PBEsol on HSE06 geometries run on HfO2 [Pca21], Ti_{Hf}, charge -1, spin 1/2, about C1 symmetry, nucleus: Hf with 7 O at 2.05 to 2.29 Å, 3.37 Å from the atom with the most spin (remark: the electron may be partly the host's own) finished: net spin on the atom (in its Voronoi cell) = 0.006 electrons
PBEsol run on CoSi [P213], randomly placed interstitial C atoms, 12.0 per 100 lattice sites, begun with parallel moments (remark: the interstitials may not be on their most stable site; the lattice partly rebuilt itself on relaxing; a cell changed shape, which a film might not allow; not fully relaxed) finished: shortest distance from C to the nearest C = 2.42 Å, shortest distance from C to the nearest Co = 1.79 Å, shortest distance from C to the nearest Si = 1.79 Å, shortest distance from Co to the nearest Co = 2.39 Å, shortest distance from Co to the nearest Si = 2.15 Å, shortest distance from Si to the nearest Si = 2.39 Å